| Crystal | System | Method | Remark | Effective vibrational quantum ħΩ at charge 0 along the generalized coordinate Q between charge states 0 and -1 [meV] | Effective vibrational quantum ħΩ at charge -1 along the generalized coordinate Q between charge states 0 and -1 [meV] |
|---|---|---|---|---|---|
| baddeleyite (zirconium(IV) oxide) | point defect Be_Zr, spin state with total moment 0 μB for defect charge 0 and 1 μB for defect charge -1, metastable form of the defect at charge -1 | r2SCAN | it has rearranged away from the named sites; the same atoms are lower as another defect; one charge is never the lowest (negative U); one vibration describes it poorly; such values missed their lab check | 98 | 36 |